- Ba2SrMnReO8 (R3m): HISS net magnetic moment μ 0.31 μB per atom
- Mo5TaV2 (I4/mmm): r²SCAN volume per atom 15.3 A^3/atom
- IrLiPbZr (F-43m): PBEsol theoretical band-gap energy 1.48 eV
- Ag2Rh5 (I4/mmm), +3% [001] uniaxial strain: AM05 theoretical band-gap energy 0.00 eV
- CN2NbZr2 (Imm2): r²SCAN mean density of states in a window of roughly ±0.2 eV centred on EF 0.315 states/eV per atom, ħω_p (directional average) 6.448 eV, mean ρ0 × λ over crystal directions 9.403 10⁻¹⁶ Ω m²
- Ag2Cl4Pb (C2/m): PET-MAD-S 1.6 (machine-learned potential) lowest optical phonon frequency at Γ (imaginary shown as negative) 25.36 cm-1
- Cd2HgTe4Zn (P3m1): PET-MAD-S 1.6+D3(BJ) (machine-learned potential) formation enthalpy -0.44 eV atom⁻¹
- AgCoP (P4/nmm): HSE06 net magnetic moment μ 0.24 μB per atom
- SrPbMo2O8 (I-4): r²SCAN formation enthalpy -2.38 eV atom⁻¹
- delafossite AlCuO2 (R-3m), +2% [0001] uniaxial strain: CAM-B3LYP theoretical direct band gap 7.177 eV
- CePd2Sb2Zr (C2/m), -1.5% [11-20] uniaxial strain: PBEsol unit-cell edge length a 7.933 Å, cell parameter along the b axis 4.487 Å, lattice parameter c 7.090 Å, D_calc 9.050 g/cm3, average nearest-neighbor distance 2.785 Å, min. Pd–1NN distance 2.664 Å
- CaGaAlTe4 (P4/nbm): PBEsol volume per atom 30.0 A^3/atom
- Li3Rh6SiGe2 (Immm): r²SCAN D_calc 9.108 g/cm3, average nearest-neighbor distance 2.503 Å, unit-cell edge length a 4.116 Å, cell parameter along the b axis 5.823 Å, lattice parameter c 12.35 Å, average distance from Ge to its 8 nearest neighbors 2.534 Å
- S2Sc2Te (Immm): optB88-vdW hole effective mass mh* harmonically averaged over directions 0.277 mₑ
- CdCsNaO2 (C2/m): MVS electron band mass 0.34 mₑ
- CN4Ti2V3 (P-6m2): LDA net magnetic moment μ 0.00 μB per atom
- Ge2Si4V2W (C222): PBEsol ρ(300 K) 40.7 μΩ cm
- CMoRuV (P-3m1): r²SCAN volume per atom 12.1 A^3/atom
- Ta3Fe (P4/mmm): PET-OMat-S (machine-learned potential) lowest optical phonon frequency at Γ (imaginary shown as negative) 97.94 cm-1
- AgCdO3SV (P1): TASK theoretical band-gap energy 2.21 eV
- AuCuPbSe4Zn (I-4), constrained to the CuAuZnGeSe4 lattice: BEEF-vdW theoretical band-gap energy 0.00 eV
- NaGdSe2 (R-3m): PBEsol net magnetic moment μ 1.75 μB per atom
- KLi2S4Sb (I-42m), +4.5% shear, axes [110] and [001]: PBEsol strain energy 2.167 meV atom⁻¹, shearing stress (τ) 0.662 GPa
- Al4CdP4Te (R3m), -1% [11-20] uniaxial strain: r²SCAN lowest optical phonon frequency at Γ (imaginary shown as negative) 31.84 cm-1
- Al2AuTi (P4/mmm): MS-PBEl formation enthalpy -0.60 eV atom⁻¹
- Cd4Pb2SSe5 (P3m1): PBE0+SOC theoretical direct band gap 2.235 eV
- BaO3Pd (P63mc): B3PW91 theoretical band-gap energy 3.58 eV
- CaMgS2 (P4/mmm): PET-OMat-S (machine-learned potential) Hill shear modulus 43.46 GPa, VRH Young's modulus 106.6 GPa, ΔE relative to R-3m 48.23 meV atom⁻¹, polycrystalline Poisson's ratio ν (Hill average) 0.227, longitudinal sound velocity vl (polycrystalline) 6.928 km s⁻¹, speed of sound (shear waves, polycrystal) 4.120 km s⁻¹
- AlInN4Sc2 (R3m): B1WC theoretical band-gap energy 2.05 eV
- TaNbGe (I4mm), on the lattice of TaNbSn: HSE06 mean density of states in a window of roughly ±0.2 eV centred on EF 0.338 states/eV per atom, average band velocity magnitude at EF 6.145 10⁵ m/s
- Be2CdTe4Zn (Pc): r²SCAN (remark: doubtful) electron band mass 0.32 mₑ
- Ir2ZnGa (P4/mmm): HSE06 volume per atom 13.6 A^3/atom